{"compound": "TaGeSb", "space_group": "P4/nmm", "method": "PBEsol", "elastic constant C33 [GPa]": 291.6, "elastic constant C44 [GPa]": 89.76, "Poisson's ratio (Hill average)": 0.238, "longitudinal speed of sound in a polycrystal [km/s]": 4.832, "transverse speed of sound in a polycrystal [km/s]": 2.833, "elastic Debye temperature [K]": 352.3}
{"compound": "Rb2NiSb2(100)", "space_group": "Cmcm", "system": "14.7 Å film", "method": "HISS+SOC", "ionization energy [eV]": 3.48}
{"compound": "ZrMnGa5", "space_group": "P4/mmm", "system": "Na_Zr, 1 in 4", "method": "PBEsol", "density of states within about 0.4 eV of the Fermi level [states/eV per atom]": 0.516, "spin polarisation near the Fermi level [%]": -35.79, "net spin moment of the cell [μB]": 6.072, "largest spin moment on one atom [μB]": 1.622}
{"compound": "Hf4Zr2CN5", "space_group": "C2/m", "method": "HSE06", "density of states within about 0.4 eV of the Fermi level [states/eV per atom]": 0.242}
{"compound": "antifluorite Li2O", "system": "Ir_Li, 1 in 32", "method": "vdW-DF-cx", "net spin moment of the cell [μB]": 2, "largest spin moment on one atom [μB]": 1.306}
{"compound": "Ge10Si5C", "space_group": "Pm", "system": "In_Ge (site 3 of 10), 1 in 20", "method": "HSE06", "density of states within about 0.4 eV of the Fermi level [states/eV per atom]": 0.083}
{"compound": "WAl5", "space_group": "P6322", "system": "Au_Al (site 1 of 3), 1 in 30", "method": "r2SCAN-L", "remark": "doubtful: it includes the strain energy of another functional's geometry", "substitution energy [eV]": 1.22}
{"compound": "Lu4Sc2IrO12", "space_group": "P1", "method": "MACE-MPA-0+D3(BJ) (machine-learned potential)", "volume [Å³/atom]": 12.2}